NbBeNaO₄ in I4̄ by DFT-HSE06 → enthalpy of formation -2.59 eV per atom
RhSbSe3 in Pnma by r2SCAN+rVV10 → mass density 6.81 g/cm^3, decomposition energy (negative if stable) 20 meV atom⁻¹, E_coh 3.78 eV per atom